Calculated properties

## InPt2Zr (space group P6_3/mmc)
the RPA on formation and cohesion (on PBEsol's orbitals) results
remark: from hcp Zr and fcc In
formation energy by the RPA: -0.90 eV per atom

## zinc-blende BeS
the RPA on formation and cohesion (on PBEsol's orbitals) results
formation energy by the RPA: -1.30 eV per atom
cohesive energy by the RPA: 4.24 eV per atom
measured: formation enthalpy = -55.8 kcal/mol (298 K), cohesive energy = 824 kJ/mol (heats of formation)

## SiZr2 (space group I4/mcm)
the RPA on formation and cohesion (on PBEsol's orbitals) results
remark: from hcp Zr
formation energy by the RPA: -0.81 eV per atom
measured: formation enthalpy = -50 kcal/mol, or -0.723 eV/atom (CuAl2 type, 298 K)

## Ba3V2O8 (space group R-3m)
the RPA on formation and cohesion (on PBEsol's orbitals) results
formation energy by the RPA: -3.02 eV per atom
cohesive energy by the RPA: 5.68 eV per atom

## CaPtSn (space group Pnma)
the RPA on formation and cohesion (on PBEsol's orbitals) results
remark: from white Sn
formation energy by the RPA: -0.94 eV per atom

## F6RbSb (space group R-3)
the RPA on formation and cohesion (on PBEsol's orbitals) results
formation energy by the RPA: -2.62 eV per atom
cohesive energy by the RPA: 3.50 eV per atom

## MgNb2O9Sr3 (space group P-3m1)
the RPA on formation and cohesion (on PBEsol's orbitals) results
formation energy by the RPA: -3.13 eV per atom

## Ruddlesden-Popper O4Sr2Ti (space group I4/mmm)
the RPA on formation and cohesion (on PBEsol's orbitals) results
remark: from hcp Ti
formation energy by the RPA: -3.28 eV per atom
measured: formation enthalpy = -2287.4 kJ/mol (298 K)

## AlRh2Ti (space group Fm-3m)
the RPA on formation and cohesion (on PBE's orbitals) results
formation energy by the RPA: -1.00 eV per atom
cohesive energy by the RPA: 5.65 eV per atom

## Al2Pd3Sr (space group P6/mmm)
the RPA on formation and cohesion (on PBEsol's orbitals) results
formation energy by the RPA: -0.86 eV per atom
cohesive energy by the RPA: 3.95 eV per atom

## As2CdSr2 (space group Cmc2_1)
the RPA on formation and cohesion (on PBEsol's orbitals) results
remark: from grey As
formation energy by the RPA: -1.07 eV per atom

## InLa3 (space group Pmmn)
the RPA on formation and cohesion (on PBEsol's orbitals) results
remark: from fcc In
formation energy by the RPA: -0.29 eV per atom